First-principles data

NiSi2 (Fm-3m) by DFT (r2SCAN) => shear elastic modulus 58.2 GPa, elastic modulus (E) 156 GPa
sulvanite-type VCu3Te4(100) surface by DFT (r2SCAN) => surface formation energy 0.4 J m-2
Sr2GaTaO6 (I4/m), neutral O vacancy by r2SCAN with the RPA's correction => RPA-corrected E_f(VX) for the most electronegative element X 6.11 eV
hexagonal ordered Hf0.5Ti0.5B2(10-12) surface (P6/mmm) by DFT (r2SCAN) => surface formation energy 3.1 J m-2